Calculated properties

With HSE06, we obtain for a cadmium–gallium defect pair (Cd_Ga–Ga_i) in wurtzite GaN (No. 186) (charge +1, spin 1/2, about Cs symmetry, nucleus: N with 4 Ga at 1.94 to 1.95 Å, 4.88 Å from the atom with the most spin) (remark: this charge is never the stable one) an isotropic ¹⁴N hyperfine coupling a of 3.71 MHz, an axial ¹⁴N hyperfine coupling b (A∥ = a + 2b) of 0.34 MHz, a net spin on the atom (in its Voronoi cell) of 0.007 electrons, a net s spin on the atom (in its PAW sphere) of 0.001 electrons and a net p spin on the atom (in its PAW sphere) of 0.004 electrons.
Calculations on Pd on Si's site in beta-Si3N4 (P63/m) (charge -3, spin 1/2, about C1 symmetry, nucleus: N with 3 Si at 1.68 to 2.12 Å and 1 Pd at 2.06 Å, 2.06 Å from the atom with the most spin) with r2SCAN on HSE06 geometries (remark: in a test radical the isotropic part was over 25% off the all-electron value) yield an isotropic ¹⁴N hyperfine coupling a of 1.53 MHz and an axial ¹⁴N hyperfine coupling b (A∥ = a + 2b) of 2.33 MHz.